When BaCdSb2 [I4/mmm, #139] (biaxial ε∥ = -3%, (001) plane) is calculated with PET-OMAD-S (machine-learned potential), the energy difference ΔE with respect to the unstrained lattice is 16.36 meV per atom and the mean in-plane stress (negative in compression) is -2.971 GPa.

We ran PET-OMat-S (machine-learned potential) on Cr2Si [P-3m1, #164] (biaxial ε∥ = -2.4%, (11-20) plane) and found that its energy difference ΔE with respect to the unstrained lattice is 13.30 meV per atom and its mean in-plane stress (negative in compression) is -7.971 GPa.

When PdPtSe4O10 [P-1, #2] (uniaxial [001] strain of +2.4%, laterally clamped) is calculated with rVV10, the energy difference ΔE with respect to the unstrained lattice is 1.110 meV per atom and the σ_uniaxial (tensile > 0) is 0.966 GPa.

When ordered Ni3Ge0.5Si0.5 [P4/mmm, #123] (-1% axial strain in the [001] direction) is calculated with PET-OMat-S (machine-learned potential), the energy difference ΔE with respect to the unstrained lattice is 0.629 meV per atom and the σ_uniaxial (tensile > 0) is -1.846 GPa.

When ordered Ge0.25Si0.75O2 [C2/m, #12] (biaxial ε∥ = -2.4%, (001) plane) is calculated with DFT-PBE, the energy difference ΔE with respect to the unstrained lattice is 15.02 meV per atom and the mean in-plane stress (negative in compression) is -11.99 GPa.

We ran DFT-PBE on CuP2 [P21/c] (-0.5% biaxial strain in the (010) plane) and found that its energy difference ΔE with respect to the unstrained lattice is 0.614 meV per atom.

We ran DFT-PBEsol on Ga3ScO6 [Cm, #8] (biaxial ε∥ = -1.2%, (001) plane) and found that its energy difference ΔE with respect to the unstrained lattice is 3.307 meV per atom and its mean in-plane stress (negative in compression) is -3.646 GPa.

When ordered Ge0.25Si0.75 [P-4m2, #115] (biaxial ε∥ = -3%, (001) plane) is calculated with Tersoff (force field), the energy difference ΔE with respect to the unstrained lattice is 17.55 meV per atom and the mean in-plane stress (negative in compression) is -4.604 GPa.

When Pd3Co3Si2Ge [Pm, #6] ([001]–[010] shear strain: +6.75%) is calculated with MACE-MPA-0 (machine-learned potential), the energy difference ΔE with respect to the unstrained lattice is 14.34 meV per atom and the shearing stress is 5.000 GPa.

When Ti2Ta2NbCo5 [P4/mmm] (-3% biaxial strain in the (110) plane) is calculated with PET-OMAD-S (machine-learned potential), the energy difference ΔE with respect to the unstrained lattice is 16.57 meV per atom and the mean in-plane stress (negative in compression) is -6.893 GPa.

We ran PET-MAD-S 1.6 (machine-learned potential) on hexagonal antiperovskite NaBa3N ([0001]–[1-100] shear strain: +3%) and found that its energy difference ΔE with respect to the unstrained lattice is 0.377 meV per atom and its shearing stress is 0.099 GPa.

We ran PET-OMat-S+D3(BJ) (machine-learned potential) on ordered In1.5Ga0.5O3 [R3, #146] (biaxial ε∥ = +3%, (0001) plane) and found that its energy difference ΔE with respect to the unstrained lattice is 21.75 meV per atom and its mean in-plane stress (negative in compression) is 9.222 GPa.

When Cs2LiLaCl6 (cesium lithium lanthanum chloride) [P4/mmm, #123] (-3% (001) biaxial strain, out-of-plane dimension fixed) is calculated with DFT-PBE, the energy difference ΔE with respect to the unstrained lattice is 10.94 meV per atom and the mean in-plane stress (negative in compression) is -1.572 GPa.

We ran PET-OMat-S (machine-learned potential) on Ba3ZrTi2O9 [Pmm2] (-0.8% uniaxial strain along [010]) and found that its energy difference ΔE with respect to the unstrained lattice is 0.633 meV per atom and its σ_uniaxial (tensile > 0) is -1.729 GPa.

We ran DFT-PBE on KCu2NbSe4 [Ama2, #40] (-2.4% (001) biaxial strain, out-of-plane dimension fixed) and found that its energy difference ΔE with respect to the unstrained lattice is 4.640 meV per atom and its mean in-plane stress (negative in compression) is -1.122 GPa.

When rutile-type silicon(IV) oxide (-3% axial strain in the [100] direction) is calculated with DFT-PBEsol, the energy difference ΔE with respect to the unstrained lattice is 7.478 meV per atom and the σ_uniaxial (tensile > 0) is -9.936 GPa.

We ran DFT-PBEsol on α-cadmium indium selenide ([110]–[001] shear strain: +6.75%) and found that its energy difference ΔE with respect to the unstrained lattice is 8.673 meV per atom and its shearing stress is 1.449 GPa.

We ran MACE-MPA-0 (machine-learned potential) on Ni2GeSi [P21/m] (-1.2% biaxial strain in the (001) plane) and found that its energy difference ΔE with respect to the unstrained lattice is 2.527 meV per atom and its mean in-plane stress (negative in compression) is -2.647 GPa.

When ordered Si0.5Ge0.375Sn0.125 [Pm, #6] (biaxial ε∥ = +1.5%, (100) plane) is calculated with PET-MAD-S 1.6 (machine-learned potential), the energy difference ΔE with respect to the unstrained lattice is 5.507 meV per atom and the mean in-plane stress (negative in compression) is 2.477 GPa.

We ran PBE+D3 on hexagonal cadmium monosulfide (+1.2% axial strain in the [0001] direction) and found that its energy difference ΔE with respect to the unstrained lattice is 0.622 meV per atom and its σ_uniaxial (tensile > 0) is 0.778 GPa.

We ran MACE-MPA-0 (machine-learned potential) on GaAl3P3As [R3m, #160] (+1.2% axial strain in the [0001] direction) and found that its energy difference ΔE with respect to the unstrained lattice is 1.391 meV per atom and its σ_uniaxial (tensile > 0) is 1.732 GPa.

When a 2D sheet of ZrSnSSe3 (uniaxial strain of +3.6% parallel to the shortest primitive vector, no Poisson relaxation) is calculated with MACE-MPA-0 (machine-learned potential), the energy difference ΔE with respect to the unstrained lattice is 9.235 meV per atom and the uniaxial membrane stress (negative in compression) is 1.841 N/m.

When a sheet of Bi2Te2Se (-0.8% biaxial strain in its plane) is calculated with PET-MAD-S 1.6 (machine-learned potential), the energy difference ΔE with respect to the unstrained lattice is 0.877 meV per atom and the average in-plane stress (tensile positive) is -0.556 N/m.

When Ga3AsP2O12 [C2, #5] (biaxial ε∥ = +1.6%, (100) plane) is calculated with MACE-MPA-0+D3(BJ) (machine-learned potential), the energy difference ΔE with respect to the unstrained lattice is 1.641 meV per atom and the mean in-plane stress (negative in compression) is 1.215 GPa.